compound; space group; theory; DOS near EF (about ±0.4 eV) [states/eV per atom]; GH [GPa]; isotropic Young's modulus in the Voigt–Reuss–Hill (VRH) scheme [GPa]; elastic stiffness c11 [GPa]; elastic stiffness c12 [GPa]; elastic stiffness c13 [GPa]
hexagonal Ti₄InAs₃ (titanium indium arsenide); P6₃/mmc; PBEsol; 0.618; 58.73; 149.7; 166.3; 76.09; 86.72